Calculated properties

aqueous cleavage of the Si-O bond of Si(CH(CH3)2)(OH)2-OSiH3 (a cluster model of a low-k film or a silane's monolayer) by HF with H3O⁺, reactants plus 3 explicit H2O, preformed etchant complex conc. 1 M, associative mechanism by ωB97M-V/SMD//B3LYP-D4 (remark: this method missed its lab check; in ωB97M-V/SMD it lies below a neighboring minimum, so is no barrier from that side) → ΔG(TS4) vs. separated reactants (Si–O cleavage, 25 °C) 40.6 kJ/mol
parallel-stacked bilayer H-MoTe$_{2}$ (AbA BcB), stacking written from the bottom layer up, anion sites capitalized by r2SCAN+rVV10 (remark: not checked against measurements) → VBM energy at K with the top-side vacuum level set to zero -5.074 eV, layer-resolved VBM weight (layer 1, numbered bottom to top) 1 %, layer-resolved VBM weight (layer 2, numbered bottom to top) 99 %, K-point conduction-band minimum (CBM) measured from the upper-surface vacuum level -3.940 eV, proportion of the conduction-band-edge state localised in layer 1 from the bottom 100 %, proportion of the conduction-band-edge state localised in layer 2 from the bottom 0.00 %
TiSi2-type TiGe$_{2}$, a < b < c axis setting by PBEsol + Boltzmann transport (remark: the same calculation in r2SCAN missed its lab check) → phonon-limited electrical resistivity along a at 373 K 15.9 μΩ cm, ρ$_{ph}$ along the b axis at 373 K 18.6 μΩ cm, ρ$_{c}$(373 K), phonon-limited 16.9 μΩ cm, direction-averaged phonon-limited resistivity at 373 K 17.1 μΩ cm
Nb(110) with 0.8 Cl per nm² on its terrace, etch step *NbOCl2 + *Cl → NbOCl3(g) (the Nb is an adatom, and takes Cl from the terrace), 1.23 nm² cell by rev-vdW-DF2//r2SCAN+rVV10 (remark: not checked against measurements; a higher saddle may lie on the way) → activation energy E$_{a}$ 0.51 eV, transition-state energy relative to the adsorbed products 0.20 eV, E$_{a}$,overall (largest rise from any state to a later one, incl. desorption) 5.04 eV
zinc-blende AlSb, Sn incorporated on the Al sublattice, defect charge +1, carrier-phonon scattering not included by r2SCAN + T-matrix and Boltzmann transport (remark: this method missed its lab check on dopants that give free carriers; the defect's scattering is probably a little low) → lattice contribution to the thermal conductivity at 300 K with 1 × 10¹⁷ defects per cm³ 62.7 W/m·K, lattice thermal conductivity at 300 K for a defect concentration of 1 × 10¹⁸ cm⁻³ 61.7 W/m·K, lattice heat conductivity for 1 × 10¹⁹ defects per cubic centimeter at 300 K 54.2 W/m·K, lattice thermal conductivity at 300 K for a defect concentration of 1 × 10²⁰ cm⁻³ 31.1 W/m·K, κ$_{ph}$ (T = 300 K, n$_{def}$ = 1 × 10²¹ cm⁻³) 11.7 W/m·K
amorphous HfO$_{2}$ with 6.7 OH per 100 Å² of surface, reaction Ru(tmm)(CO)3 → Ru(tmm)(CO)2* + CO (Ru(tmm)(CO)3 = tricarbonyl(trimethylenemethane)ruthenium) at a full inhibitor layer of 3-hexyne (bound by hexyne + H* → C6H11*; 2.5 per nm²), less one molecule per cell,, 1.19 nm² periodic slab model by r2SCAN+rVV10 (remark: one patch of a glass that a learned potential made) → reacting Ru–O bond distance at the saddle point 2.89 Å, reacting Ru–C bond distance at the saddle point 3.15 Å
(0001) surface of β-Si$_{3}$N$_{4}$ with NH$_{2}$ and NH coverages of 6.0 and 6.0 nm⁻², N atom (in C4H14HfN3; bonded to 2 H and Hf; accepting an H bond from N) of the adsorbed product of the step N-Hf(NMe2)3* + NH3 → N-Hf(NH2)(NMe2)2* + HNMe2 (earlier: Hf(NMe2)4 binds at N-H and loses NMe2 as HNMe2), surface concentration Γ = 0.67 nm⁻² by HSE06 ΔSCF on r2SCAN+rVV10 geometries (remark: not checked against measurements; the product may have lower forms) → E$_{B}$(N 1s) − E$_{B}$(N 1s of N bonded to 3 H in gas-phase NH$_{3}$) -4.34 eV
amorphous TiO$_{2}$ with 4.1 OH per 100 Å² of surface, (cyclopentadienyl)tris(dimethylamido)hafnium adsorbed, 1.46 nm² periodic slab model by transition-state theory on HSE06-D3(BJ)//r2SCAN+rVV10 (remark: not checked against measurements; one patch of a glass that a learned potential made; the adsorbed molecule has a nearly broken bond) → Arrhenius E$_{des}$ for intact molecular desorption at 250 °C 1.82 eV, base-10 logarithm of the rate constant for desorption of the intact molecule in s⁻¹ at 150 °C 0.4, base-10 logarithm of the rate constant for desorption of the intact molecule in s⁻¹ at 250 °C 4.6, base-10 logarithm of the rate constant for desorption of the intact molecule in s⁻¹ at 350 °C 7.4, base-10 logarithm of the rate constant for desorption of the intact molecule in s⁻¹ at 450 °C 9.4
HfSiO4 in I41/amd, vacancy of Si, charge +1, spin 3/2, about Cs symmetry, nucleus: Si with 5 O at 1.65 to 1.78 Å, part of the defect, 3.28 Å from the atom with the most spin by PBEsol on HSE06 geometries (remark: this charge is never the stable one; a lower, rearranged state exists; the state is in doubt; the ground state is unsure; the isotropic part lacks core polarization) → ²⁹Si a$_{iso}$ 8.41 MHz, b(²⁹Si) (A∥ = a + 2b) -0.22 MHz
CuAuSn in I4/mmm, r2SCAN structure by r²SCAN → a-axis ρ₀λ figure of merit in the constant-mean-free-path approximation 9.41 ×10⁻¹⁶ Ω m², ρλ along the c axis at constant λ 15.9 ×10⁻¹⁶ Ω m², constant-mean-free-path ρλ (harmonic mean over the three principal axes) 10.9 ×10⁻¹⁶ Ω m²
amorphous Ga$_{2}$O$_{3}$, O atom (neighbours Ga at 1.82 Å (which has 4 O), Ga at 1.91 Å (5 O), Ga at 1.93 Å (5 O); 2.64 Å from the defect) at an O vacancy (charge +2; the missing O was bonded to 3 Ga; nearest metals Ga at 2.6 Å, Ga at 2.8 Å, Ga at 2.8 Å, Ga at 3.0 Å and Ga at 3.2 Å) by LAK with a full core hole on r2SCAN geometries (remark: such values missed their lab check; a learned potential made the glass) → chemical shift of the O K absorption edge onset vs. the same atom with the defect absent -0.39 eV, O K-edge XAS centroid shift vs. the same atom in the defect-free structure -0.35 eV
L12 YPt$_{3}$ in Pm-3m, no. 221, r2SCAN-relaxed structure by r2SCAN+SOC + Boltzmann transport with a constant mean free path (remark: not checked against measurements) → orbital MR (B ⊥ I, Bλ = 100 T nm, three-axis average) 0.74 %, orbital MR (B ⊥ I, Bλ = 1000 T nm, three-axis average) 24 %, orbital LMR at B × MFP = 100 T nm (mean of three axes) 0.48 %, orbital LMR at B × MFP = 1000 T nm (mean of three axes) 23 %
Sc-doped tetragonal (P42/nmc) HfO$_{2}$ with Sc on 6.25% of cation sites and compensating vacancies on 1.56% of O sites, in-plane lattice fixed to the polar phase's (001) plane at -1% biaxial strain, most stable orientation of this phase, one Hf$_{30}$Sc$_{2}$O$_{63}$ special quasirandom structure by r2SCAN+rVV10 (remark: this method missed its lab check; functionals disagree widely) → average low-frequency dielectric constant at constant strain 54.9, static ε$_{zz}$ at fixed strain, z along the film normal and the fourfold axis normal to z 79.9, lowest principal low-frequency permittivity at constant strain, electronic plus ionic 17.8, middle principal static relative permittivity at fixed strain 61.7, largest principal static dielectric constant at fixed strain 85.1
gas-phase reaction Sn(NEt2)4 + H2O → Sn(NEt2)3(OH) + HNEt2 by ωB97M-V//PBE0-D3(BJ) (remark: not checked against measurements) → molar enthalpy of reaction, Δ_rH_m, at 298 K -31.6 kJ/mol, G(products) − G(reactants) at 298 K and 1 bar -48 kJ/mol, G(products) − G(reactants) at 500 K and 1 bar -59 kJ/mol, G(products) − G(reactants) at 700 K and 1 bar -71 kJ/mol
Ru2Al3 in I4/mmm, N trapped at a vacancy of Al, the lowest of the inequivalent Al sites, N next to 1 Al and 4 Ru by r²SCAN (remark: rough, from a coarse k-mesh) → relaxation volume -2.1 Å³
hydrogen loss from adsorbed HCHO (HCHO* → HCO* + H*) on the Mo/Si-terminated (110) slab of tetragonal MoSi$_{2}$ by rev-vdW-DF2 (remark: not checked against measurements) → reaction energy with each species adsorbed separately 0.02 eV
the Σ7 (321)[-111] symmetric tilt grain boundary in fcc Ir by LAK + Landauer transport (remark: the same calculation in r2SCAN missed its lab check) → resistance-area product 0.819 fΩ m², mean probability of electron backscattering at the interface 61.8 %, Landauer conductance per unit area 0.7541 ×10¹⁵ S/m²
otherwise H-terminated Si(001)-(2×1) with rebonded SB steps, reaction GeH4(g) → GeH3* + H* (dissociative adsorption) at the two atoms of the upper terrace's last dimer (bare Si and bare Si), 4.73 nm² simulation cell by transition-state theory on HSE06-D3(BJ)//r2SCAN+rVV10 (remark: r2SCAN+rVV10 missed its lab check on barriers) → log10 of the surface reaction rate constant in s⁻¹, starting from the adsorbed state, at 800 °C 10.9
amorphous In-Ga-Zn oxide (In:Ga:Zn = 5:1:6), O atom (bonded to 2 In and 1 Zn; to 2 In and 2 Zn without the defect; 3.75 Å from the defect) at an O vacancy holding one H (charge +1; as H on metal; the missing O was bonded to 2 In and 2 Zn; nearest metals Zn at 2.0 Å, In at 2.2 Å, Zn at 2.2 Å, In at 2.3 Å and Ga at 3.7 Å) by r²SCAN (remark: such values missed their lab check; a learned potential made the glass) → C_Q (e²qQ/h) of ¹⁷O 5.30 MHz, η$_{Q}$ 0.37
wurtzite-phase AlN (0001) layer between two grounded Ti-terminated TiN (111) contacts, 10 cation planes thick, rock-salt TiN strained to fit the film, abrupt single-domain model, at the interface that the polarization points toward by r2SCAN+rVV10 (remark: not checked against measurements; the film reconstructed here) → interlayer spacing between the last cation layer of the film and the first electrode layer 2.26 Å, buckling Δz of the first electrode plane 0.00 Å, σ$_{Bader}$ (electrode half next to the interface) 4.58 e/nm², average Bader charge per N atom in the film's outermost N layer -2.41 e, maximum height of the film's N atoms above its outermost cation plane -0.63 Å
O/Cu(110) with 11.2 O atoms nm⁻² adsorbed on the originally clean surface, reaction H2O(g) → O(surface) + H2(g), in-plane supercell area: 0.72 nm2 by rev-vdW-DF2//r2SCAN+rVV10 (remark: r2SCAN+rVV10 missed its lab check; a rebuilt layer, which a real surface needn't reach; r2SCAN+rVV10's magnetism here may be an artefact) → mean differential reaction energy over the range from zero to this coverage 0.74 eV
aqueous cleavage of the Si-N bond of SiCl(OH)2-NHSiH3 (a cluster model of nitride with leftover Cl) by H3PO4, 3 additional explicit water molecules, 1 M etchant, associative mechanism by PBE0-D3(BJ)/SMD//B3LYP-D4 (remark: this method missed its lab check; ωB97M-V's Si-N barriers are far below those from measured etch rates) → ΔG‡(25 °C, largest rise from reactants or any earlier minimum) 40.8 kJ/mol, log10 k (Eyring, per bond, k in s⁻¹, 25 °C, 1 M etchant) 5.6
solution-phase reaction S(O)$_{2}$(OH)(OOH) + SiH$_{2}$(GeH$_{3}$)$_{2}$ → H$_{2}$SO$_{4}$ + SiH$_{2}$(GeH$_{3}$)(OGeH$_{3}$) (solvent: water), un-ionized molecules at 1 M in pure water, without explicit solvation by PBE0-D3(BJ)/SMD//B3LYP-D4 (remark: checked against only a few measurements) → free-energy change ΔG from reactants to products at 25 °C -418.7 kJ/mol
polar orthorhombic (Pca21) HfO2 with Be on 3.12% of the cation sites and compensating vacancies on 1.56% of the O sites, (001) film at +2% biaxial strain, one quasi-random Hf31BeO63 cell, single domain, axis 1 the long one and 3 along the polarization as counted from fluorite by LDA (remark: not checked against measurements) → piezoelectric tensor component e$_{33}$ -2.31 C m⁻², piezoelectric tensor component e$_{31}$ -2.16 C m⁻², piezoelectric tensor component e$_{32}$ -1.66 C m⁻², piezoelectric tensor component e$_{15}$ -0.34 C m⁻², piezoelectric tensor component e$_{24}$ 0.46 C m⁻²
gas-phase dissociative ionization e⁻ + GeMe(SiH3) → GeMe⁺ + SiH3 + 2 e⁻ by ωB97M-V//ωB97X-D3(BJ) (remark: not checked against measurements) → thermochemical threshold at 0 K 9.30 eV
In-Zn-O in the amorphous phase (In:Zn at. ratio 1:2), Zn atom (neighbours O at 1.89, 1.93 and 1.97 Å; nearest metal Zn at 2.81 Å; 2.72 Å from the defect) at an O vacancy (charge +2; the missing O was bonded to 1 In and 3 Zn; nearest metals Zn at 2.0 Å, Zn at 2.2 Å, In at 2.4 Å, Zn at 2.7 Å and Zn at 3.3 Å) by LAK on r2SCAN geometries (remark: such values missed their lab check; a learned potential made the glass; includes a lasting rearrangement of the glass) → ⁶⁷Zn NMR quadrupolar coupling parameter C_Q 48.9 MHz, η$_{Q}$ 0.50
interstitial B solute at the symmetric Σ5 (310) grain boundary with tilt axis [001] in CsCl-structure NiAl, 3.86 solutes per nm² of boundary by PBEsol + Landauer transport (remark: the same calculation in r2SCAN missed its lab check on pure metals' clean boundaries) → excess specific resistance relative to the clean boundary 0.256 fΩ m², resistance-area product 0.812 fΩ m², mean probability of electron backscattering at the interface 45.0 %, Landauer conductance per unit area 0.5537 ×10¹⁵ S/m²
insertion channel of the gas-phase SiH$_{2}$ + Ti(CH$_{3}$)Cl$_{3}$ reaction leading to Ti(SiH$_{2}$CH$_{3}$)Cl$_{3}$ by transition-state theory with Eckart tunneling on ωB97M-V//ωB97X-D3(BJ) (remark: this method missed its lab check on rates; overstated, as the saddle lies below the reactants; may be far slower at low pressure) → log10 P$_{rxn}$ (per collision, T = 100 °C, high-pressure limit) -3.7, log10 P$_{rxn}$ (per collision, T = 200 °C, high-pressure limit) -3.8, log10 P$_{rxn}$ (per collision, T = 300 °C, high-pressure limit) -3.8, log10 P$_{rxn}$ (per collision, T = 400 °C, high-pressure limit) -3.8
Ta in Im-3m, jump of one solute Rh atom into a neighboring Ta vacancy, 2.86 Å jump with fractional vector 0.5, 0.5, 0.5 by RPBE + a wind-force scattering model (remark: the same calculation in r2SCAN missed its lab check; its sign is often wrong in transition metals) → electromigration wind-force coefficient K, Z*$_{wind}$ × ρ, with j parallel to the jump vector (negative = force in the direction of electron flow) 66 μΩ cm
solution-phase reaction H$_{2}$O + In(OH)$_{2}$(PH$_{2}$)(H$_{2}$O) → PH$_{3}$ + In(OH)$_{3}$(H$_{2}$O) (solvent: water), un-ionized molecules at 1 M in pure water, without explicit solvation by r2SCAN-D4/SMD//B3LYP-D4 (remark: checked against only a few measurements) → free-energy change ΔG from reactants to products at 25 °C 24.9 kJ/mol
fully strained (unrelaxed in-plane) epitaxial Ni layer on Re(0001) by r2SCAN+rVV10 → epitaxial strain vs. relaxed fcc (111) of the film material (tension > 0) 12.3 %
vacancy-compensated Co-doped Pca2₁ ZrO$_{2}$, Co on 6.25% of cation sites and vacancies on 3.12% of O sites, zero pressure, one Zr$_{30}$Co$_{2}$O$_{62}$ SQS by r²SCAN (remark: not checked against measurements) → ε$_{∞}$ (mean) 4.99